Calculated properties

Crystal	Space group	Case	expt.	Functional	Remark	E$_{form}$ [eV atom⁻¹]
trigonal Hg$_{2}$SSe	P3m1	-	-	PBE	doubtful	-0.2
orthorhombic TiAl	Pmmm	Pmmm-ordered	TiAl (L10 (γ), P4/mmm): formation enthalpy -75.3 kJ/mol (298 K)	PET-OMat-S (machine-learned potential)	-	-0.2
Ga2Al4SbAs5	P3m1	-	-	PBEsol	-	-0.3
zinc blende SiSn	-	-	-	LDA	-	0.1
NbPtS4	C2/m	-	-	r²SCAN	doubtful: it includes the strain energy of another functional's geometry	-0.6
NiAl2	Immm	-	-	LDA	-	-0.4
orthorhombic HfSnSe$_{4}$	Imma	-	-	PBE	-	-0.8
CdCo2B2O7	R3c	-	-	PBE+U	-	-1.9